Computed values

La2Sb2AsTe (P4/nmm) by r2SCAN+rVV10 => ΔHf -1.25 eV/atom
Ta2Y (Fd-3m) by DFT (PBE) => crystal density 11.18 g cm⁻³, E_hull (compound itself excluded from the hull) 268 meV/atom, cohesive energy 6.55 eV/atom, DOS at EF 2.60 per eV per atom